Calculated properties

Task: estimate the HSEsol result for the (100) surface of Zr2Ni2Sb [P4/mbm] (10.2 Å film).
Answer: density of states within about 0.2 eV of the Fermi level 0.439 states/eV per atom

Q: What does PBEsol+SOC give for the (100) facet of tetragonal NiCoMo2 [I4/mmm] (thickness t = 3.7 Å) (remark: doubtful)?
A: The density of states within about 0.2 eV of the Fermi level is 1.101 states/eV per atom.

Q: What does SevenNet-0 (machine-learned potential) give for Cl substituting for F in RbH2OF [Pnma] (1 in 8)?
A: The substitution energy is 1.74 eV.

Task: estimate the GGA-PBEsol result for Mn4Co8Zn3In [Pm-3m].
Answer: density 9.095 g/cm³, mean distance to the nearest neighbour 2.420 Å, lattice constant a 5.677 Å, mean distance from Zn to its 8 nearest neighbours 2.434 Å and mean distance from In to its 8 nearest neighbours 2.535 Å

Task: estimate the r2SCAN+rVV10 result for neutral interstitial mercury (Hg_i) in tetragonal HgCu2SiSe4 [I-42m] (32-atom cell, chemical potentials of the pure elements) (remark: doubtful: it includes the strain energy of another functional's geometry).
Answer: defect formation energy 2.63 eV

Q: What does HSE06 give for the neutral tin vacancy (V_Sn) in tetragonal SnPt6Nb [P4/mmm] (supercell of 32 atoms)?
A: The density of states within about 0.4 eV of the Fermi level is 0.268 states/eV per atom.

Task: estimate the GGA-PBEsol result for the (110) facet of B2 AlGd (thickness t = 7.6 Å).
Answer: mean distance to the nearest neighbour 3.100 Å, distance between the film's outermost nuclei 5.197 Å and shortest distance between two atoms 3.096 Å

Task: estimate the HSE06 result for germanium incorporated on the aluminum sublattice (Ge_Al) in monoclinic AlGa4InSb6 [Pm] (1/4 substitution) (remark: doubtful: it includes the strain energy of another functional's geometry).
Answer: substitution energy 1.31 eV

Q: What does HISS give for the neutral nitrogen vacancy (V_N) (site 3 of 7) in monoclinic Ga7InN7As [Pm] (supercell of 32 atoms)?
A: The density of states within about 0.4 eV of the Fermi level is 0.096 states/eV per atom.

Q: What does HSE06 give for monoclinic Al5P4Sb [Cm]?
A: The shortest distance between two atoms is 2.364 Å.

Task: estimate the r²SCAN result for the (100) surface of Ti5In2Sb [I4/mmm] (4.1 Å film).
Answer: mean distance to the nearest neighbour 2.813 Å, distance between the film's outermost nuclei 2.554 Å and shortest distance between two atoms 2.689 Å

Q: What does HSE06 give for the (010) facet of monoclinic Y6C2N [C2/m] (thickness t = 7.1 Å)?
A: The density of states within about 0.2 eV of the Fermi level is 0.680 states/eV per atom.

Q: What does rigid-ion Morse (force field) give for the (001) facet of cubic SnO2 [Fd-3m] (thickness t = 6.7 Å)?
A: The surface energy is 1.31 J/m2.

Task: estimate the HSE06 result for the (010) facet of monoclinic Zn2SnRb2Te4 [C2/m] (thickness t = 6.7 Å).
Answer: surface energy 0.27 J/m2

Q: What does r²SCAN give for the (100) facet of tetragonal AuY5Se4 [I4/m] (thickness t = 18.1 Å)?
A: The density of states within about 0.2 eV of the Fermi level is 0.435 states/eV per atom.

Q: What does r2SCAN+rVV10 give for a 2D slab of monoclinic Zr2Hf3S2Se8 [Cm] (thickness of 2 layers) (remark: doubtful)?
A: The mean electron mass is 0.40 m_e.

Q: What does r²SCAN give for nitrogen incorporated on the carbon sublattice (N_C) in hexagonal GaAgV4C2 [P-6m2] (1/8 substitution)?
A: The lattice constant a is 2.914 Å, the lattice constant c is 13.17 Å, the mean distance from the doped site to its 6 nearest neighbours is 1.989 Å and the change in volume per atom is -0.230 %.

Task: estimate the PET-OMat-S (machine-learned potential) result for HfZrTaNbSn2 [C2].
Answer: volume 21.3 Å³/atom

Task: estimate the HSEsol result for tetragonal ZnLiCo4Ge2 [P4/mmm] (remark: doubtful: it includes the strain energy of another functional's geometry).
Answer: energy of mixing from Co2ZnGe and Co2LiGe in the P4/mmm structure -57.86 meV/atom

Task: estimate the rev-vdW-DF2 result for the (100) facet of monoclinic TeSe5 [C2] (thickness t = 15.8 Å).
Answer: ionization energy 5.65 eV

Q: What does LDA give for the (100) facet of orthorhombic In3Zr2Sc [Cmmm] (thickness t = 13.2 Å) (remark: doubtful: it includes the strain energy of another functional's geometry)?
A: The surface energy is 1.42 J/m2.

Task: estimate the HSE06 result for the (010) facet of orthorhombic VBiO4 (thickness t = 11.9 Å).
Answer: electron affinity 4.35 eV

Q: What does HSE06+D3(BJ) give for a sheet of Hf2SnS5Se [Cm] (1 layer)?
A: The electron affinity is 5.30 eV.

Q: What does HSE12 give for the (110) facet of cubic GaZnRhIr [F-43m] (thickness t = 8.5 Å) (remark: doubtful: it includes the strain energy of another functional's geometry)?
A: The surface energy is 2.08 J/m2.